First-principles data

formula & symmetry & case & theory & remark & result \\
\hline
SnSi6C7 & R3m & +2% biaxial strain in the (11-20) plane & PBE & - & hole effective mass m$_{h}$* harmonically averaged over directions 0.592 m_e; strain energy E$_{s}$ 13.13 meV/atom; half-trace of the in-plane stress tensor (compression negative) 9.129 GPa \\
NaIF$_{2}$ & No. 166 & - & PBEsol & doubtful & hole effective mass m$_{h}$* harmonically averaged over directions 3.133 m_e \\
MgP$_{2}$O$_{6}$ & No. 136 & - & PBEsol & - & hole effective mass m$_{h}$* harmonically averaged over directions 1.625 m_e; Hill shear modulus 141.1 GPa; VRH Young's modulus 354.5 GPa; elastic stiffness c11 302.7 GPa; elastic stiffness c12 215.3 GPa \\
Bi$_{2}$Te$_{2}$S & - & two-dimensional (2D) nanosheet, uniaxial Δa/a$_{0}$ = +2.4%, with a the shortest lattice vector & PBE & - & hole effective mass m$_{h}$* harmonically averaged over directions 0.268 m_e; strain energy E$_{s}$ 3.038 meV/atom; uniaxial stress as force per unit width (positive for tension) 1.360 N/m \\
ordered CsTlBr$_{1.5}$Cl$_{1.5}$ & No. 42 & -0.8% [010] uniaxial strain & r²SCAN+D4 & - & hole effective mass m$_{h}$* harmonically averaged over directions 0.504 m_e \\
ordered Cd$_{0.125}$Zn$_{0.875}$Te & No. 160 & (0001)-plane biaxial strain: +2%, cell clamped out of plane & PBE & - & hole effective mass m$_{h}$* harmonically averaged over directions 0.247 m_e; strain energy E$_{s}$ 6.765 meV/atom; half-trace of the in-plane stress tensor (compression negative) 1.818 GPa \\
MgP$_{2}$SnS$_{6}$ & - & two-dimensional (2D) nanosheet, biaxial in-plane strain ε = +0.8% & PBEsol & - & hole effective mass m$_{h}$* harmonically averaged over directions 0.777 m_e; strain energy E$_{s}$ 0.797 meV/atom; average in-plane stress σ$_{2D}$ (+ tensile, − compressive) 0.516 N/m \\
PbTiO$_{2}$S & No. 99 & under 5 GPa pressure & PBE & - & hole effective mass m$_{h}$* harmonically averaged over directions 0.422 m_e \\